Al₃Co₂Mn (space group P4/mmm, No. 123) by r²SCAN → bulk modulus K 131 GPa
MgCa₃Te₄ (space group Pm3̄m, No. 221) by r2SCAN+rVV10 → bulk modulus K 43 GPa
SnSb (space group P6₃/mmc, No. 194) by r²SCAN → bulk modulus K 56 GPa
AcNaCs₂F₆ (space group Fm3̄m, No. 225) by r²SCAN → bulk modulus K 33 GPa
cubic SnBaO₃ (space group Pm3̄m, No. 221) by r²SCAN → bulk modulus K 159 GPa; vs experimental value: bulk modulus 146 GPa (cubic, ceramic)
AlGaCo₂ (space group Fm3̄m, No. 225) by r²SCAN → bulk modulus K 178 GPa
TiMg₂O₃ (space group P3̄m1, No. 164) by r2SCAN+U → bulk modulus K 164 GPa
C15 Co₂Hf by r²SCAN → bulk modulus K 184 GPa; vs experimental value: bulk modulus 167 GPa
Cu₇La₈O₁₉ (space group P1̄, No. 2) by r2SCAN+U → bulk modulus K 148 GPa
LuOSe (space group C2/m, No. 12) by r²SCAN → bulk modulus K 101 GPa
SnPtSb₂ (space group P1̄, No. 2) by r2SCAN+rVV10 → bulk modulus K 95 GPa
PtFeKO₄ (space group Pmmn, No. 59) by r2SCAN+U → bulk modulus K 77 GPa